Calculated properties

## CsRbCdPb [P2_1/m]
DFT-r2SCAN results
hole mass (at 13° from [10−1]): 1.3 m_e
hole mass (along b): 2.7 m_e
hole mass (at 18° from [101]): 3.2 m_e